Calculated properties

HfMoN2 (P3m1), -2.4% biaxial strain in the (0001) plane, other dimensions held by GGA-PBEsol → mean distance to the nearest neighbour 2.176 Å, shortest distance from Mo to its first shell of neighbours 2.153 Å, longest distance from Mo to its first shell of neighbours 2.162 Å
CaMgF2I2 (R-3m) by PET-MAD-S 1.6+D3(BJ) (machine-learned potential) → formation energy -2.15 eV/atom
tetragonal Pb₂TiSnO₆ (lead titanium tin oxide) (P4/mmm) by GGA-PBE (remark: doubtful) → electron effective mass 0.76 m_e
tetragonal SnSi₂ (tin silicide) (I-4m2), -2.25% biaxial strain in (001), no Poisson relaxation by r²SCAN+SOC → calculated smallest direct gap 0.327 eV